Computed values

crystal & space group & system & method & theoretical energy gap [eV] & expt. \\
\hline
Ti$_5$Mo & P6/mmm & - & DFT (PBEsol) & 0.00 & - \\
YPdHg & P-62m & - & DFT (PBEsol) & 0.00 & - \\
CsAg$_2$P & I4$_1$/amd & lattice parameters set to CsAu$_2$P values & hybrid DFT (HSE06) & 1.78 & - \\
Ti3Pt3Ge2Si & Imm2 & -1.6% biaxial strain in the (001) plane & hybrid DFT (HSE06) & 1.59 & - \\
NaCdF3 & R3c & - & DFT (PBEsol) & 3.38 & - \\
V$_4$NiGaC$_2$ & P$\bar{6}$m2 & - & WC & 0.00 & - \\
LiICl$_2$ & P6$_3$/mmc & - & evGW@r²SCAN & 4.15 & - \\
NaTaO3 & Cmmm & - & N12-SX & 4.02 & NaTaO3 (perovskite, Pnma): band gap = 4.0 eV (powder, solid-state synthesis at 850 °C) \\
6R-TaSe$_2$ & - & uniaxially strained by +0.5% along [11$\bar{2}$0] & HSE06+D3(BJ) & 0.00 & unstrained TaSe2 (2H, P63/mmc): band gap = 0 eV (a metal, no gap) \\
CoNi & P$\bar{3}$m1 & - & TASK & 0.00 & - \\
Ti$_2$Pd$_3$NiGe$_3$ & Amm2 & ε$_{biax}$ = +1.5% in the (001) plane & DFT (PBEsol) & 0.00 & - \\
Cu$_2$GaMnSe$_4$ & C2 & - & DFT (PBEsol) & 0.00 & - \\
Li$_2$TlGaSe$_4$ & I$\bar{4}$2m & under +1.5% shear between [001] and [110] & hybrid DFT (HSE06) & 1.58 & - \\
Hf$_5$Mn$_4$Cu & P4/mmm & - & N12 & 0.00 & - \\
HfSTe & P2/m & - & r²SCAN+rVV10 & 0.00 & - \\
FeCo$_3$Ni$_2$ & Amm2 & - & hybrid DFT (HSE06) & 0.00 & - \\
SiN$_2$ & Pa$\bar{3}$ & uniaxially strained by -2.4% along [001] & DFT (r2SCAN) & 5.82 & - \\
Cs$_6$TaNbS$_8$ & P$\bar{4}$3m & - & hybrid DFT (HSE06) & 3.51 & - \\
chalcopyrite ZnSiAs$_2$ & I$\bar{4}$2d & - & GLLB-SC & 2.00 & band gap = 1.75 eV \\
Ti5TaRu6 & Cmmm & -3% biaxial strain in the (100) plane, other dimensions held & vdW-DF2 & 0.00 & - \\
C13H11Br2N2Sb & Cm & +0.8% biaxial strain in the (001) plane & DFT (LDA) & 2.00 & - \\
SrHOBr & P6$_3$mc & - & ωB97X & 10.14 & - \\
Ni$_2$Cu$_4$Al & R3m & - & DFT (LDA) & 0.00 & - \\
Mg$_2$GaAl$_3$O$_8$ & R3m & ε$_{biax}$ = -2.4% in the (10$\bar{1}$0) plane & hybrid DFT (HSE06) & 5.79 & - \\